Compound	Symmetry	Functional	Result
La4Au2N	Cmce	r2SCAN	intensity reflection coefficient at 450 nm 40 %; intensity reflection coefficient at 550 nm 50 %; intensity reflection coefficient at 633 nm 54 %; intensity reflection coefficient at 650 nm 55 %
ordered Ag3Ta0.5Nb0.5Te4	No. 115	r2SCAN+rVV10	effective mass of conduction electrons within the a–b plane 1.2 m_e; me* along c 1.2 m_e